Computed values

DFT (PBEsol) predicts that ordered PbS0.25Se0.25Te0.5 (C2/m, no. 12) has a unit-cell parameter a of 14.57 angstrom, a b-axis lattice constant of 4.400 angstrom, a c lattice constant of 7.619 angstrom, a density of 8.252 g cm⁻³, an avg. NN distance r_NN of 3.049 angstrom and a β (conventional cell) of 100.0 deg.
DFT (PBEsol) predicts that A-type O3Sc2 has a unit-cell parameter a of 3.356 angstrom, a c lattice constant of 5.538 angstrom, a density of 4.240 g cm⁻³, an avg. NN distance r_NN of 2.093 angstrom and a minimum interatomic distance of 2.022 angstrom. When O3Sc2 (cubic, Ia-3) is measured, the density is 3.864 g/cm³ (298 K).
DFT (PBE) gives Ba substituting for Cs in CsLiSO4 (P63) (1 in 4) a unit-cell parameter a of 5.371 angstrom, a c lattice constant of 9.479 angstrom, an avg. dopant–NN distance (9 neighbors) of 3.053 angstrom and a change in cell volume per atom of -0.308 %.
r2SCAN meta-GGA gives defect chalcopyrite Ga2HgSe4 a unit-cell parameter a of 5.809 angstrom and a c lattice constant of 10.85 angstrom. When Ga2HgSe4 (I-4) is measured, a = 5.693 Å (tetragonal).
DFT (PBEsol) gives AgN4Sc2Ti (P-6m2, no. 187) a unit-cell parameter a of 3.578 angstrom and a c lattice constant of 9.201 angstrom.
DFT (PBE) gives MnNV (I41md, no. 109) (remark: doubtful) a unit-cell parameter a of 3.977 angstrom, a c lattice constant of 7.762 angstrom, a density of 6.488 g cm⁻³, an avg. NN distance r_NN of 1.929 angstrom and a minimum interatomic distance of 1.917 angstrom.
DFT (PBEsol) gives the point defect Ge_P (next to 1 Si and 3 Zn) in P2SiZn (R3m, no. 160) (substitution level 1/14) a unit-cell parameter a of 3.768 angstrom, a c lattice constant of 18.60 angstrom, an avg. dopant–NN distance (4 neighbors) of 2.341 angstrom and a change in cell volume per atom of 0.748 %.
r2SCAN meta-GGA gives Zn4Se2TeS (I-42m) a unit-cell parameter a of 5.710 angstrom and a c lattice constant of 11.39 angstrom.
r2SCAN meta-GGA gives I substituting for Te (next to 3 Hg and 1 Mg) in MgHgSeTe (R3m) (1 in 8) a unit-cell parameter a of 4.477 angstrom, a c lattice constant of 44.01 angstrom, an avg. dopant–NN distance (4 neighbors) of 3.101 angstrom and a change in cell volume per atom of 1.647 %.
DFT (PBE) gives a (111) surface slab of Co (thickness ≈ 8 Å) a unit-cell parameter a of 2.496 angstrom, an avg. NN distance r_NN of 2.425 angstrom and a thickness excluding van der Waals radii of 5.990 angstrom.
DFT (PBEsol) predicts that In substituting for Sn in CdSnSb2 (I-42d) (under +0.75% of biaxial strain in the (001) plane, 25% In) has a unit-cell parameter a of 6.545 angstrom, an avg. dopant–NN distance (4 neighbors) of 2.813 angstrom and a change in cell volume per atom of -0.303 %.
DFT (PBEsol) predicts that P substituting for O (next to 2 Hf) in Ba3HfTi2O9 (Cmm2) (1 in 18) has a unit-cell parameter a of 5.642 angstrom, a b-axis lattice constant of 16.86 angstrom, a c lattice constant of 4.545 angstrom, an avg. dopant–NN distance (2 neighbors) of 2.492 angstrom and a change in cell volume per atom of 8.520 %.